First-principles data

HSE06@PBE run on BiSbTe3, atomically thin sheet, bilayer, 0° twist, Te atop Te finished: computed smallest direct gap = 1.135 eV
PET-OMAD-S (machine-learned potential) run on ordered ZrTa0.5Nb0.5N2 in Cm, (1+1) SL finished: formation enthalpy = -1.64 eV atom⁻¹
HSE06 run on CdCl2, atomically thin sheet, 180°-twisted bilayer, Cl-on-Cl stacking finished: electron affinity (EA) = 3.93 eV
PBE run on ordered Ga0.75Al0.25P0.5Sb0.5 in Cm (remark: doubtful: the gap is so narrow that the bands may be crossed or inverted) finished: computed bandgap = 0.02 eV
PBEsol run on ordered Sn0.75Si0.125Ge0.125 in P-4m2, (3+3) SL finished: density of states N(E) averaged over approximately EF ± 0.4 eV = 0.105 states/eV per atom
LDA run on PtSe2, sheet, two layers, parallel, Se over a deeper Se finished: bilayer binding energy = 0.325 J m⁻²
PBE+D3(BJ) run on GaS, sheet, two layers, turned 180°, S over a hollow finished: length of lattice vector a = 3.606 Å, average nearest-neighbour interatomic distance = 2.356 Å, thickness between the outermost atoms = 12.37 Å, interlayer separation d (center to center) = 7.707 Å
PBE+D3(BJ) run on GaCBr, atomically thin sheet finished: length of lattice vector a = 3.412 Å, average nearest-neighbour interatomic distance = 2.074 Å, thickness between the outermost atoms = 6.934 Å